Simulation summary

formula	space group	case	method	remark	result
180° (010) wall between ferroelectric domains of Pca21 orthorhombic ZrO2	-	tetragonal distortion flipped, polar layers in registry (local Pbca), strain perpendicular to P of 0% along a, +3% along b	LDA on r²SCAN+rVV10 geometries	not checked against measurements	domain wall formation energy (DWE) -2.3 mJ/m²
amorphous GaZnO_x (Ga/Zn = 1/1)	-	Zn atom (bonded to 5 O; to 4 O without the defect; 2.47 Å from the defect) at an O vacancy (charge +2; the missing O was bonded to 1 Ga and 2 Zn; nearest metals Zn at 2.5 Å, Zn at 2.5 Å, Ga at 2.8 Å, Ga at 3.1 Å and Ga at 3.4 Å)	r²SCAN	such values missed their lab check; a learned potential made the glass; includes a lasting rearrangement of the glass	⁶⁷Zn quadrupole coupling constant (C_Q) 34.1 MHz; ηQ 0.79
carbon (C)	Fd-3m, #227	Al(C)–Sn(C) center, charge 0, spin 1/2, about Cs symmetry, nucleus: Sn with 6 C at 1.95 to 2.42 Å and 1 Al at 2.32 Å, part of the defect, 2.13 Å from the atom with the most spin	HSE06	the isotropic part lacks core polarization	¹¹⁹Sn isotropic hyperfine parameter -339 MHz; A_dip(¹¹⁹Sn) (A∥ = A_iso + 2A_dip) -31.3 MHz
TiSi2(131) surface step SiBr2Cl(ad) → SiBrCl(ad) + Br(ad) (Strukturbericht C54, Si/Ti-terminated, cell edges a < b < c)	-	-	RPBE//rev-vdW-DF2	not checked against measurements	surface reaction energy ΔE, each adsorbate in its own cell -1.16 eV
rock-salt magnesia	-	Ni(Mg), spin-polarized, total moment 1 μB at charge state +1 and 2 μB at charge state 0	r²SCAN	this method missed its lab check	charge-state transition level (+1/0) referenced to the VBM 0.72 eV; charge-state transition level (+1/0) under the CBM 4.97 eV
substitutional nitrogen (N_O) near the interface in an amorphous HfO2-on-InGa3Zn2O8 stack, both layers amorphous	-	site with 3 Hf and 1 Zn neighbors in amorphous HfO2, 1.9 Å away from interface 1	TASK	one site in one model; a metastable level in HSE06; the same calculation in HSE06 missed its lab check	(0/-1) charge transition level above the VBM of amorphous InGa3Zn2O8 1.33 eV
additional H atom in a-W4N	-	individual cell, highest-lying saddle on the easiest path for long-range transport, local environment: W at 1.85, 1.87, 1.88 Å	r²SCAN	a learned potential made the glass	ν_imag of H, frozen host, lowest of three modes 591 cm-1; second-highest of the three vibrational frequencies of H in the frozen host 1291 cm-1; H vibrational frequency (frozen host, highest of three modes) 1676 cm-1
hydroxylated α-Al2O3(0001), with 15.3 bridging OH per nm²	-	C atom (in a molecule with no bond to the surface; bonded to 2 C; one of 2 alike) of intact adsorbed 3-hexyne, coverage 0.73 per nm²	PBEsol ΔSCF on r²SCAN+rVV10 geometries	not checked against measurements	core-level C 1s binding-energy shift (relative to C bonded to 2 C in gaseous hexyne) -0.72 eV
bare buckled-dimer Si(100), p(2×2) cell, following sulfur adsorption to 6.8 × 10¹⁴ cm⁻²	-	reaction S(g) → S(surface), A = 1.18 nm² per surface cell	r²SCAN+rVV10	this method missed its lab check on metals; a rebuilt layer, which a real surface needn't reach	mean ΔE_rxn from zero up to this coverage -4.93 eV
O diffusion along the coincidence interface of Ru(0001) with β-Si3N4(0001)	-	25:3 heterointerface supercell, azimuthal angle 30°, misfit strain of 2.6% and 2.6% accommodated in Si3N4	RPBE	the same calculation in r2SCAN missed its lab check; an idealized interface	segregation energy relative to the most stable site in bulk Ru (negative = favourable) -3.15 eV
OH-terminated amorphous InGaZnO4 (6.9 OH nm⁻²)	-	C atom (in C4H11O3Si; bonded to 2 H, O and C; one of 2 alike) of the adsorbed product of the step O-Si(OEt)3* + H2O → O-Si(OH)(OEt)2* + EtOH (earlier: Si(OEt)4 binds at O-H and loses OEt as EtOH), adsorbed at an areal density of 0.86/nm²	r²SCAN ΔSCF on r²SCAN+rVV10 geometries	not checked against measurements; one small patch, and a learned potential made the glass; the surface is metastable, as it has a lower form; the product may have lower forms	C 1s binding energy shift relative to the C bonded to 2 H, O and C in Si(OEt)4 vapor -1.10 eV; initial-state part of the C 1s shift (relative to C bonded to 2 H, O and C in gaseous Si(OEt)4) -0.25 eV; final-state (screening) part of the C 1s shift (relative to C bonded to 2 H, O and C in gaseous Si(OEt)4) -0.85 eV
gas-phase NH3 oxidative addition at the iridium center of [Ir(acac)(CO)2] affording [IrH(acac)(NH2)(CO)2]	-	acac: acetylacetonate	ωB97M-V//ωB97X-D3(BJ)	this method missed its lab check on transition metals' reaction enthalpies	298 K reaction enthalpy 54.5 kJ/mol; Gibbs free energy of the products relative to the reactants at 100 °C and 1 bar 107.6 kJ/mol; Gibbs free energy of the products relative to the reactants at 200 °C and 1 bar 122.0 kJ/mol; Gibbs free energy of the products relative to the reactants at 300 °C and 1 bar 136.2 kJ/mol; Gibbs free energy of the products relative to the reactants at 400 °C and 1 bar 150.2 kJ/mol
α-cristobalite SiO2(101) with a single-silanol surface concentration of 4.9 × 10¹⁴ cm⁻²	-	reaction O-SiH3* + H2Se → O-SiH2(SeH)* + H2 (co-reactant's ligand exchange; following O-H* + SiH3(NiPr2) → O-SiH3* + HNiPr2; the grafted Si is bonded to one O of the surface), lateral cell size 1.63 nm²	transition-state theory on HSE06-D3(BJ)//r²SCAN+rVV10 with a ωB97M-V cluster correction	r2SCAN+rVV10 missed its lab check on barriers	log10 of the reaction rate per free site (s⁻¹) from the gas phase at 1 Torr and 100 °C -19.1; log10 of the reaction rate per free site (s⁻¹) from the gas phase at 1 Torr and 200 °C -14.8; log10 of the reaction rate per free site (s⁻¹) from the gas phase at 1 Torr and 300 °C -12.0; log10 of the reaction rate per free site (s⁻¹) from the gas phase at 1 Torr and 400 °C -10.0; log10 k for the surface reaction of the adsorbed reactant (k in s⁻¹, 100 °C) -14.9; log10 k for the surface reaction of the adsorbed reactant (k in s⁻¹, 200 °C) -9.5
niobium trialuminide (NbAl3)	I4/mmm, #139	vacancy-mediated migration of Au, substitutional on the Al site, paired with V_Al	optB86b-vdW on r²SCAN geometries	the same calculation in r2SCAN missed its lab check	activation energy of diffusion at a fixed vacancy concentration 1.69 eV
amorphous In-Ga-Zn oxide (In:Ga:Zn = 3:1:1)	-	O atom (bonded to 2 In, 1 Ga and 2 Zn; 3.61 Å from the defect) at interstitial H (charge +1; as a hydroxyl; nearest metals In at 2.4 Å, Zn at 2.5 Å, Zn at 2.6 Å, In at 2.6 Å and In at 2.6 Å)	r²SCAN	not checked against measurements; a learned potential made the glass; without the cell's charged background, about 0.2 eV higher per unit of positive charge; with the core hole its sign may differ	initial-state ΔBE(O 1s) vs. the O mean in the defect-free film -0.08 eV; defect-induced initial-state shift in the O 1s binding energy of the same atom 0.12 eV
amorphous In-Zn oxide (In:Zn = 5:1)	-	O atom (neighbours Zn at 2.06 Å (which has 4 O), In at 2.17 Å (5 O), In at 2.22 Å (6 O), In at 2.33 Å (5 O); 2.49 Å from the defect) at an O vacancy (charge 0; the missing O was bonded to 3 In and 1 Zn; nearest metals In at 2.1 Å, Zn at 2.1 Å, In at 2.1 Å, In at 2.4 Å and In at 3.8 Å), 1 eV broadening, energy scale calibrated to ZnO's measured peak	LAK with a full core hole on r²SCAN geometries	not checked against measurements; a learned potential made the glass; it may ionize in a larger cell	oxygen K-edge photoabsorption cross section at peak 1 of 2 1.19 Mb; maximum cross-section σ_max of O K-edge absorption peak 2 of 2 0.66 Mb
amorphous InGaZnO_x (In/Ga/Zn molar ratio 1/1/4)	-	O atom (bonded to 4 Zn; 3.71 Å from the defect) at an O vacancy holding one H (charge -1; as H on metal; the missing O was bonded to 1 Ga and 2 Zn; nearest metals Ga at 1.6 Å, Zn at 1.7 Å, Zn at 2.3 Å, Zn at 3.1 Å and Zn at 3.2 Å)	LAK on r²SCAN geometries	such values missed their lab check; a learned potential made the glass; metals trap two of the electrons, and in HSE06 such forms are almost never as stable as charge +1	¹⁷O quadrupole coupling constant (C_Q) -2.08 MHz
H out-diffusion at the Cu(100) surface	-	least strongly bound atom of the H adlayer (15.4 nm⁻², 9 per cell), from its lowest-energy site within 2.15 Å below the surface to its lowest-energy adsorption site, other adatoms remaining on the surface	rev-vdW-DF2	not checked against measurements; a host atom moved far off its site; metastable, as a structure with another adatom moved lies lower; the saddle leads to a state with another adatom moved	overall energy barrier without zero-point correction 0.38 eV
wurtzite gallium(III) nitride	-	Mn(Ga)–F(i) center, charge -1, spin 2, about Cs symmetry, nucleus: Ga with 4 N at 1.94 to 1.96 Å, 3.2 Å from the atom with the most spin	r²SCAN on HSE06 geometries	-	CQ(⁶⁹Ga) -4.12 MHz; net spin within the atom's Voronoi cell 0.009 electrons
thermal ALD cycle MoO2Br2 → purge → SiH2I2 → purge for Mo5Si3 on the Si-terminated (110) surface of Mo5Si3	-	doses: 10 Pa for 2 s then 100 Pa for 10 s, with 5 s purges	a mean-field microkinetic model on r²SCAN+rVV10//rev-vdW-DF2 (worse than guessing on published processes)	this model missed its lab check; some by-products' volatility is assumed; saturation is unsure, as dense layers rebuild the surface; no growth of Mo5Si3, with solid SiO2 favoured; that may be false, as this functional puts deposition too far uphill	net growth per cycle of molybdenum at a deposition temperature of 100 °C 0.00 atoms/nm²; net growth per cycle of silicon at a deposition temperature of 100 °C 0.00 atoms/nm²; net growth per cycle of molybdenum at a deposition temperature of 300 °C 0.00 atoms/nm²; net growth per cycle of silicon at a deposition temperature of 300 °C 0.00 atoms/nm²; net growth per cycle of molybdenum at a deposition temperature of 400 °C 0.00 atoms/nm²; net growth per cycle of silicon at a deposition temperature of 400 °C 0.00 atoms/nm²
adatom of sulfur on the ScSi(010) surface terminated by scandium atoms	-	c shortest, b longest, 1.7 S atoms per nm², ground-state site	r²SCAN+rVV10 on rescaled rev-vdW-DF2 geometries	the same calculation in rev-vdW-DF2 missed its lab check on pure metals	ΔE_S = E(S*) − E(*) − [E(H2S, gas) − E(H2, gas)] -2.29 eV
bulk GaSb (F-43m) in which Te substitutes for 6.25% of the Sb (N_Te = 1.1×10²¹ cm⁻³)	-	neutral dopants in a periodic supercell, lattice constants fixed at the undoped r2SCAN+rVV10 values, without SOC	r²SCAN	not checked against measurements	ratio of free-electron concentration to dopant concentration 1
surface reaction SiH2CH3(a) → CH3(a) + SiH2(a) on NiSi(010) terminated by both Ni and Si atoms (cell with b < a < c)	-	-	rev-vdW-DF2	not checked against measurements; a bond is so stretched that an adsorbate may be little more than its pieces	surface reaction energy ΔE, each adsorbate in its own cell -0.46 eV
aminated monoclinic HfO2(001), with 3.8 bridging NH2 and 3.8 bridging OH per nm²	-	surface Hf atom (bonded to 5 O and N, and to F of the adsorbate; 1.1 Å below the adsorbate-free surface's top heavy atom; Hf-O 2.08 to 2.32 Å, Hf-N 2.23 Å, Hf-adsorbate F 1.97 Å) beside reacted ClF3 (split into ClF (with no bond to the surface) and 2 × F (on Hf)), coverage 0.95 per nm²	PBEsol ΔSCF on r²SCAN+rVV10 geometries	its lab check passed, but had no case like this; the surface is metastable, as it has a lower form; its calibration, in a metal, may not carry over; other products may be lower; less sure for a transition metal in a compound	EB(Hf 4f7/2) (adsorbate-free surface E_vac = 0, calibrated to one experimental line) 20.69 eV